Calculations on MgPdZn [Cmcm] with r²SCAN yield an elastic constant (C11) of 121 GPa, an elastic constant (C12) of 89.1 GPa, an elastic constant (C13) of 97.8 GPa, an elastic constant (C22) of 148 GPa, an elastic constant (C23) of 66.5 GPa and an elastic constant (C33) of 134 GPa. Calculations on Ca₂TiRh₅Si₂ [P4/mbm] with r²SCAN yield a unscreened plasma energy of free electrons of 3.50 eV, a least unscreened plasma energy over polarisations of 2.36 eV, a lowest plasmon of 13.22 eV, a sunlight absorbed by an opaque piece of 47 %, a daylight through a 10 nm film of 28 % and a width of hyperbolic range of 0.00 eV. With r²SCAN, we obtain for AuAsTeO₆ [P3̄1c] an electrons per atom (filled shells, Au 5d) of 9.8, a band centre from the Fermi level (filled shells, Au 5d) of -1.21 eV, an electrons per atom (filled shells, As 4s) of 0.7, a band centre from the Fermi level (filled shells, As 4s) of -11.66 eV, an electrons per atom (filled shells, As 4p) of 1.2 and a band centre from the Fermi level (filled shells, As 4p) of -7.45 eV. Calculations on RbMnW₂O₈ [C2/m] with r2SCAN+U yield an electron density of states mass of 21 m_e, an effective density of conduction states at 300 K of 2.3e+21 per cm³, a distance to the next conduction band of its spin of 1.66 eV, a hole mass of 7.1 m_e, a hole density of states mass of 10 m_e and an effective density of valence states at 300 K of 8.1e+20 per cm³.